Calculated properties

## Cd4SeTe4Zn in I-4m2, #119
r²SCAN+rVV10+SOC results
formation enthalpy: -0.54 eV per atom

## Be4SeO7 in F-43m
DFT (r2SCAN) results
remark: without LO-TO splitting
highest optical phonon frequency at Γ: 1069 cm-1

## InIr2Sc in Fm-3m, #225
PET-OMAD-S (machine-learned potential) results
isotropic aggregate V_P: 4.632 km/s
aggregate shear-wave velocity V_S: 2.458 km/s
Debye characteristic temperature from elastic data: 322.9 K

## Cl2HgSb2Se2 in C2/m, #12
hybrid DFT (HSE06) results
theoretical smallest direct gap: 1.450 eV

## BGa4Sb5 in Imm2, #44
DFT-PBEsol results
remark: without LO-TO splitting
highest optical phonon frequency at Γ: 529 cm-1

## Fr2H3Na in I4/mmm, #139
hybrid DFT (HSE06) results
theoretical VBM–CBM gap: 3.27 eV

## Au4Mn in I4/m, #87
DFT-PBEsol results
remark: without LO-TO splitting
highest optical phonon frequency at Γ: 170 cm-1

## Cu2S2Se2SiZn in Fmm2, #42, -1% (001) biaxial strain
hybrid DFT (HSE06) results
V/N: 19.7 Å^3/atom

## La4AsPBr4 in C2/m
HSE06+D3(BJ) results
formation enthalpy: -2.15 eV per atom

## quaternary Heusler MnCoNiSn in F-43m, -0.5% biaxial strain in the (001) plane
hybrid DFT (HSE06) results
theoretical VBM–CBM gap: 0.00 eV

## Bi4P2Se3 in P-3m1
rVV10 results
K_0: 45 GPa

## Cd2HgSSe2 in P3m1, #156
SevenNet-0 (machine-learned potential) results
C44: 11.23 GPa
ν_VRH: 0.369
isotropic aggregate V_P: 3.276 km/s
aggregate shear-wave velocity V_S: 1.491 km/s
Debye characteristic temperature from elastic data: 162.9 K

## BiLaNi in P63/mmc, #194
DFT-PBEsol results
formation enthalpy: -0.63 eV per atom

## PdTiZr in P4/mmm, #123
DFT (r2SCAN) results
calculated density: 7.545 g cm⁻³
mean NN distance: 2.825 angstrom
lattice parameter a: 3.179 angstrom
unit cell dimension c: 10.69 angstrom
mean first-shell distance ⟨R⟩ for the Pd site: 2.896 angstrom

## AlSbTeZn in R3m, #160
DFT (r2SCAN) results
lattice parameter a: 4.348 angstrom
unit cell dimension c: 21.28 angstrom
calculated density: 4.886 g cm⁻³
mean NN distance: 2.639 angstrom
shortest center-to-vertex distance in the Sb coordination polyhedron: 2.615 angstrom
distance from antimony to the furthest atom in its first coordination sphere: 2.655 angstrom

## Al3Au2Sr in P6/mmm, #191
DFT-PBEsol results
remark: without LO-TO splitting
highest optical phonon frequency at Γ: 353 cm-1

## AlIn3P3Sb in R3m, #160
BEEF-vdW results
V/N: 27.6 Å^3/atom

## O3Sr2Zn in Pnma, #62, +2% (100) biaxial strain
DFT (r2SCAN) results
static k value: 14.1

## Au2BaSe2SnTe2 in C2, #5
DFT-PBEsol results
remark: doubtful: it relaxed to a cell whose proportions differ from the given one's by over 8%; without LO-TO splitting
highest optical phonon frequency at Γ: 210 cm-1

## Mg3Ta2O8 in R-3m
BLYP results
average ε_∞: 3.341
n_∞ (orientational average): 1.828
optical anisotropy Δn (n_e − n_o): 0.031

## Rh3Sb in P63/mmc
MS-B86bl results
DOS within ~0.2 eV of E_F: 0.701 states/eV per atom

## Cl6Cs2IrNa in P-3m1, #164
MS-PBEl results
V/N: 33.4 Å^3/atom

## InB3Sb2As2 in R3m
DFT-PBEsol results
V/N: 18.9 Å^3/atom

## F6ScTl in R-3, #148, ε_[0001] = +1.2%, uniaxial
hybrid DFT (HSE06) results
theoretical smallest direct gap: 6.282 eV

## cubic spinel zinc gallate, at p = 6 GPa
hybrid DFT (HSE06) results
theoretical smallest direct gap: 4.784 eV

## Sc3ZrN4 in Cmmm
DFT-PBEsol results
DOS within ~0.2 eV of E_F: 0.146 states/eV per atom

## CoFe2Ge in P4/mmm, #123, -0.5% (100) biaxial strain
hybrid DFT (HSE06) results
V/N: 12.8 Å^3/atom

## Au3Ba2Ga in Pmm2, #25
BLYP results
formation enthalpy: -0.85 eV per atom

## AsB5N2P2 in Imm2, #44
DFT (LDA) results
V/N: 9.2 Å^3/atom

## Sr2NiCu in R3m, on the lattice of Sr2AuCu
DFT-PBEsol results
DOS within ~0.2 eV of E_F: 0.741 states/eV per atom
directionally averaged bare plasma frequency: 3.556 eV
intraband plasma frequency ω_p (E ∥ ab): 3.632 eV
directionally averaged resistivity–mean free path product: 18.35 10⁻¹⁶ Ω m²
resistivity–mean free path product in the basal plane: 16.83 10⁻¹⁶ Ω m²

## h-magnesium oxide in P63/mmc, #194
GLLB-SC results
theoretical VBM–CBM gap: 6.76 eV
experimental value: MgO (rock-salt, Fm-3m): band gap 7.8 eV (approximate)

## HfGaSe in P4/nmm
DFT-PBEsol results
theoretical VBM–CBM gap: 0.00 eV